First-principles data

Calculations on ordered Hg0.5Zn0.5Te (Pna2_1) with r²SCAN+rVV10 shifted to the HSE06 gap yield a long-wavelength index of refraction of 3.00, an electronic part of the relative permittivity (εel) of 9.02, a real refractive index (589 nm) of 3.35, a Δn (long-wavelength limit) of 0.040, a 589 nm birefringence of 0.068 and a direct absorption edge (α = 1 μm⁻¹) of 1.16 eV.
Calculations on La6Sn2ON (Fm-3m) with r²SCAN+rVV10 yield an interband ε2 at 3 eV of 12 and an interband ε2 at 5 eV of 7.1.
With r²SCAN+rVV10, we obtain for manganese gold telluride (MnAuTe2) (R-3m) a DOS at EF with SOC of 0.24 per eV per atom.
With r²SCAN shifted to the HSE06 gap, we obtain for silver phosphide (Ag2P7) (C2/m) a theoretical absorption onset relative to the band gap of 0.29 eV, a direct absorption edge (α = 10 μm⁻¹) of 2.17 eV, a linear absorption coefficient (direct transitions, 589 nm) of 7.0 per μm and a photovoltaic efficiency limit of a 0.5 μm film from direct optical transitions of 21.4 %.